Computed values

When CuRuWTi [No. 99] is calculated with DFT-r2SCAN, the DOS near E_F (about ±0.2 eV) is 0.393 states/eV per atom, the mean Fermi velocity ⟨v_F⟩ is 4.096 10⁵ m/s, the isotropically averaged Drude plasma energy is 3.638 eV, the bare in-plane plasma frequency ω_p,ab is 4.165 eV, the c-axis Drude plasma frequency is 2.242 eV and the directionally averaged resistivity–mean free path product is 17.16 10⁻¹⁶ Ω m².